[r2SCAN meta-GGA] Cu (Fm-3m), Si-B pair (Si on Cu's site and interstitial B), 108-site supercell, 3.31 Å apart, sharing 3 host neighbours, B beside 6 Cu (remark: not checked against measurements; the lone B has another site of nearly the same energy): binding energy (positive for attraction) = -0.108 eV
[r²SCAN+rVV10] lone vanadium atom on a free-standing one-layer 1H-WS2 membrane with one vacant S column (two S atoms missing) (remark: this method missed its lab check): binding energy at the most stable site, relative to the free atom (positive = bound) = 3.50 eV, energy at the top of the pass-through barrier, relative to the atom far from the sheet = -0.22 eV, energy relative to bulk V at its deepest site = 1.41 eV, transition-state energy of through-layer migration, bulk vanadium as reference = 4.69 eV, most favourable site energy, adatom on the perfect sheet taken as zero = -1.55 eV, energy of the penetration transition state referenced to the adatom on the pristine sheet = 1.72 eV
[RPBE on rescaled r²SCAN geometries] aluminum (Al) (Fm-3m, no. 225), Cu on one Al site paired with S displaced from the center of a second, vacant Al site, 3.86 Å pair in a 108-site cell, parent sites 3.99 Å apart, 2 host atoms common to both first shells, S–Al coordination number 3 (remark: the same calculation in r2SCAN missed its lab check on indium's pairs in Cu and Ag; takes r2SCAN's k-mesh correction, which is too large for this functional; may include binding to the vacancy beside S; may not be converged with the k-mesh): binding energy (positive for attraction) = 0.029 eV
[HSE06+rVV10 on r²SCAN+rVV10 geometries] single Mg atom on freestanding pristine monolayer 1T-SnS2 (remark: the same calculation in r2SCAN+rVV10 missed its lab check): binding energy at the most stable site, relative to the free atom (positive = bound) = 2.16 eV
[RPBE on r²SCAN+rVV10 geometries] In adatom on freestanding 1H-MoS2 (monolayer) with a triple S-column vacancy around one ring (remark: the same calculation in r2SCAN+rVV10 missed its lab check): binding energy at the most stable site, relative to the free atom (positive = bound) = 2.71 eV, energy at the top of the pass-through barrier, relative to the atom far from the sheet = 0.25 eV, most favourable site energy, adatom on the perfect sheet taken as zero = -2.04 eV, energy of the penetration transition state referenced to the adatom on the pristine sheet = 0.92 eV
[RPBE on r²SCAN+rVV10 geometries] one W atom on suspended graphene containing a single C vacancy (remark: the same calculation in r2SCAN+rVV10 missed its lab check): binding energy at the most stable site, relative to the free atom (positive = bound) = 7.81 eV, energy at the top of the pass-through barrier, relative to the atom far from the sheet = -3.68 eV, most favourable site energy, adatom on the perfect sheet taken as zero = -7.76 eV, energy of the penetration transition state referenced to the adatom on the pristine sheet = -3.62 eV
[HSE06+rVV10 on r²SCAN+rVV10 geometries] one Ni atom on a free-standing trigonal-prismatic (1H) WSe2 monolayer missing two adjacent Se atoms from its upper face (remark: the same calculation in r2SCAN+rVV10 missed its lab check): binding energy at the most stable site, relative to the free atom (positive = bound) = 3.63 eV, energy at the top of the pass-through barrier, relative to the atom far from the sheet = -0.39 eV, most favourable site energy, adatom on the perfect sheet taken as zero = -1.84 eV, energy of the penetration transition state referenced to the adatom on the pristine sheet = 1.39 eV
[r²SCAN+rVV10] single Li atom on free-standing ML 1H-WSe2 with a pair of nearest-neighbour vacant Se columns (remark: this method missed its lab check): binding energy at the most stable site, relative to the free atom (positive = bound) = 2.62 eV, energy at the top of the pass-through barrier, relative to the atom far from the sheet = -1.35 eV, energy relative to bulk Li at its deepest site = -1.00 eV, transition-state energy of through-layer migration, bulk lithium as reference = 0.27 eV, most favourable site energy, adatom on the perfect sheet taken as zero = -1.42 eV, energy of the penetration transition state referenced to the adatom on the pristine sheet = -0.15 eV
[RPBE on r²SCAN+rVV10 geometries] Ag adatom on a free-standing GaSe monolayer containing a single top-layer Se vacancy (remark: the same calculation in r2SCAN+rVV10 missed its lab check): binding energy at the most stable site, relative to the free atom (positive = bound) = 1.11 eV, energy at the top of the pass-through barrier, relative to the atom far from the sheet = 0.52 eV, most favourable site energy, adatom on the perfect sheet taken as zero = -1.06 eV, energy of the penetration transition state referenced to the adatom on the pristine sheet = 0.57 eV
[RPBE on r²SCAN+rVV10 geometries] one Pt atom on free-standing monolayer 1T-PtSe2 with one Pt vacancy (remark: the same calculation in r2SCAN+rVV10 missed its lab check; a much deeper state that heals the lattice may be missing; a lower state that displaces an atom of the sheet isn't counted): binding energy at the most stable site, relative to the free atom (positive = bound) = 4.53 eV, most favourable site energy, adatom on the perfect sheet taken as zero = -1.95 eV
[HSE06+rVV10 on r²SCAN+rVV10 geometries] one Ti atom on substrate-free monolayer 1H-MoS2 with one vacant Mo site (remark: the same calculation in r2SCAN+rVV10 missed its lab check): binding energy at the most stable site, relative to the free atom (positive = bound) = 13.05 eV, most favourable site energy, adatom on the perfect sheet taken as zero = -10.83 eV
[HSE06+rVV10 on r²SCAN+rVV10 geometries] one Mg atom on free-standing graphene with a divacancy whose 4 rim atoms each carry one H (remark: the same calculation in r2SCAN+rVV10 missed its lab check): binding energy at the most stable site, relative to the free atom (positive = bound) = 0.20 eV, energy at the top of the pass-through barrier, relative to the atom far from the sheet = 1.52 eV, most favourable site energy, adatom on the perfect sheet taken as zero = -0.03 eV, energy of the penetration transition state referenced to the adatom on the pristine sheet = 1.69 eV
[rev-vdW-DF2 on r²SCAN+rVV10 geometries] free-standing defect-free H-phase MoS2 monolayer with one Li adatom, at 4% biaxial tensile strain (remark: the same calculation in r2SCAN+rVV10 missed its lab check): binding energy at the most stable site, relative to the free atom (positive = bound) = 2.31 eV, energy at the top of the pass-through barrier, relative to the atom far from the sheet = 1.32 eV
[rev-vdW-DF2 on r²SCAN+rVV10 geometries] one Cu atom on free-standing graphene with a hexavacancy (one ring removed) (remark: the same calculation in r2SCAN+rVV10 missed its lab check): binding energy at the most stable site, relative to the free atom (positive = bound) = 5.42 eV, most favourable site energy, adatom on the perfect sheet taken as zero = -5.04 eV
[rev-vdW-DF2 on r²SCAN+rVV10 geometries] Sr adatom on free-standing graphene with a hexavacancy (one six-membered ring missing) whose 6 rim atoms are replaced by O (remark: the same calculation in r2SCAN+rVV10 missed its lab check): binding energy at the most stable site, relative to the free atom (positive = bound) = 2.19 eV, most favourable site energy, adatom on the perfect sheet taken as zero = -1.26 eV
[HSE06+rVV10 on r²SCAN+rVV10 geometries] isolated Sc atom on suspended single-layer h-BN containing a hexavacancy (one hexagonal ring removed) (remark: the same calculation in r2SCAN+rVV10 missed its lab check): binding energy at the most stable site, relative to the free atom (positive = bound) = 7.06 eV, most favourable site energy, adatom on the perfect sheet taken as zero = -6.78 eV
[r²SCAN+rVV10] one Au atom on a substrate-free 1T-HfS2 single layer with an isolated S vacancy in the upper atomic plane of S (remark: this method missed its lab check): binding energy at the most stable site, relative to the free atom (positive = bound) = 4.75 eV, energy at the top of the pass-through barrier, relative to the atom far from the sheet = -0.70 eV, energy relative to bulk Au at its deepest site = -0.93 eV, transition-state energy of through-layer migration, bulk gold as reference = 3.11 eV, most favourable site energy, adatom on the perfect sheet taken as zero = -3.51 eV, energy of the penetration transition state referenced to the adatom on the pristine sheet = 0.54 eV
[HSE06+rVV10 on r²SCAN+rVV10 geometries] single Sc atom on freestanding 1H-WSe2 monolayer with one Se vacancy in the top Se layer (remark: the same calculation in r2SCAN+rVV10 missed its lab check): binding energy at the most stable site, relative to the free atom (positive = bound) = 4.77 eV, energy at the top of the pass-through barrier, relative to the atom far from the sheet = -0.51 eV, most favourable site energy, adatom on the perfect sheet taken as zero = -3.59 eV, energy of the penetration transition state referenced to the adatom on the pristine sheet = 0.67 eV
[rev-vdW-DF2 on r²SCAN+rVV10 geometries] one Y atom on free-standing monolayer h-BN with a four-atom hole (one B and its three neighbours) (remark: the same calculation in r2SCAN+rVV10 missed its lab check): binding energy at the most stable site, relative to the free atom (positive = bound) = 2.60 eV, energy at the top of the pass-through barrier, relative to the atom far from the sheet = -2.56 eV, most favourable site energy, adatom on the perfect sheet taken as zero = -2.03 eV, energy of the penetration transition state referenced to the adatom on the pristine sheet = -1.99 eV
[r²SCAN+rVV10] isolated gallium atom on a free-standing hexagonal BN monolayer with a single boron vacancy (remark: this method missed its lab check): binding energy at the most stable site, relative to the free atom (positive = bound) = 8.75 eV, energy at the top of the pass-through barrier, relative to the atom far from the sheet = -8.30 eV, energy relative to bulk Ga at its deepest site = -5.71 eV, transition-state energy of through-layer migration, bulk gallium as reference = -5.27 eV, most favourable site energy, adatom on the perfect sheet taken as zero = -8.42 eV, energy of the penetration transition state referenced to the adatom on the pristine sheet = -7.98 eV
[r²SCAN+rVV10] one Ta atom on free-standing monolayer 1H-MoS2 with three empty S columns about one ring (remark: this method missed its lab check): binding energy at the most stable site, relative to the free atom (positive = bound) = 8.22 eV, energy at the top of the pass-through barrier, relative to the atom far from the sheet = -5.92 eV, energy relative to bulk Ta at its deepest site = 0.09 eV, transition-state energy of through-layer migration, bulk tantalum as reference = 2.38 eV, most favourable site energy, adatom on the perfect sheet taken as zero = -5.10 eV, energy of the penetration transition state referenced to the adatom on the pristine sheet = -2.80 eV
[r²SCAN+rVV10] lone lithium atom on a free-standing one-layer 1H-WS2 membrane with one vacant S column (two S atoms missing) (remark: this method missed its lab check): binding energy at the most stable site, relative to the free atom (positive = bound) = 2.38 eV, energy relative to bulk Li at its deepest site = -0.76 eV, most favourable site energy, adatom on the perfect sheet taken as zero = -0.93 eV
[HSE06+rVV10 on r²SCAN+rVV10 geometries] free-standing defect-free H-phase WSe2 monolayer with one Au adatom, at 4% biaxial tensile strain (remark: the same calculation in r2SCAN+rVV10 missed its lab check): binding energy at the most stable site, relative to the free atom (positive = bound) = 0.83 eV, energy at the top of the pass-through barrier, relative to the atom far from the sheet = 1.17 eV
[r²SCAN+rVV10] free-standing pristine h-BN monolayer with one Fe adatom (remark: this method missed its lab check): binding energy at the most stable site, relative to the free atom (positive = bound) = 0.39 eV, energy at the top of the pass-through barrier, relative to the atom far from the sheet = 4.89 eV, energy relative to bulk Fe at its deepest site = 4.49 eV, transition-state energy of through-layer migration, bulk iron as reference = 9.77 eV
[rev-vdW-DF2 on r²SCAN+rVV10 geometries] one V atom on free-standing monolayer 1T-HfSe2 with two Se vacancies, one in each face and as close as they can be (remark: the same calculation in r2SCAN+rVV10 missed its lab check; the empty opening is metastable): binding energy at the most stable site, relative to the free atom (positive = bound) = 3.91 eV, most favourable site energy, adatom on the perfect sheet taken as zero = -0.32 eV
[rev-vdW-DF2 on r²SCAN+rVV10 geometries] Pt adatom on free-standing graphene with a divacancy having 4 edge C atoms substituted by N (remark: the same calculation in r2SCAN+rVV10 missed its lab check): binding energy at the most stable site, relative to the free atom (positive = bound) = 7.93 eV, most favourable site energy, adatom on the perfect sheet taken as zero = -6.08 eV
[r²SCAN+rVV10] single Re atom on free-standing ML 1H-MoS2 with a pair of nearest-neighbour vacant S columns (remark: this method missed its lab check; a second code binds it more weakly): binding energy at the most stable site, relative to the free atom (positive = bound) = 5.91 eV, energy at the top of the pass-through barrier, relative to the atom far from the sheet = -3.96 eV
[RPBE on r²SCAN+rVV10 geometries] single Ti atom on free-standing ML 1H-WSe2 with a pair of nearest-neighbour vacant Se columns (remark: the same calculation in r2SCAN+rVV10 missed its lab check): binding energy at the most stable site, relative to the free atom (positive = bound) = 4.45 eV, energy at the top of the pass-through barrier, relative to the atom far from the sheet = -3.19 eV, most favourable site energy, adatom on the perfect sheet taken as zero = -3.27 eV, energy of the penetration transition state referenced to the adatom on the pristine sheet = -2.01 eV
[HSE06+rVV10 on r²SCAN+rVV10 geometries] one Pd atom on free-standing pristine monolayer 1T-HfS2 (remark: the same calculation in r2SCAN+rVV10 missed its lab check): binding energy at the most stable site, relative to the free atom (positive = bound) = 3.26 eV
[HSE06+rVV10 on r²SCAN+rVV10 geometries] free-standing monolayer 1H-MoS2 at 6% biaxial tension with two S vacancies, one in each face and as close as possible, plus one adsorbed Ir atom (remark: the same calculation in r2SCAN+rVV10 missed its lab check): binding energy at the most stable site, relative to the free atom (positive = bound) = 8.51 eV, energy at the top of the pass-through barrier, relative to the atom far from the sheet = -8.20 eV
[r²SCAN+rVV10] one Mo atom on free-standing monolayer 1H-WSe2 with O in place of one Se of the upper face (remark: this method missed its lab check; a lower state that displaces an atom of the sheet isn't counted): binding energy at the most stable site, relative to the free atom (positive = bound) = 1.67 eV, energy relative to bulk Mo at its deepest site = 4.32 eV, most favourable site energy, adatom on the perfect sheet taken as zero = -0.95 eV
[r²SCAN+rVV10] isolated Pd atom on suspended defect-free single-layer h-BN, strained 2% biaxially in tension (remark: this method missed its lab check): binding energy at the most stable site, relative to the free atom (positive = bound) = 1.39 eV, energy at the top of the pass-through barrier, relative to the atom far from the sheet = 5.46 eV, energy relative to bulk Pd at its deepest site = 3.04 eV, transition-state energy of through-layer migration, bulk palladium as reference = 9.90 eV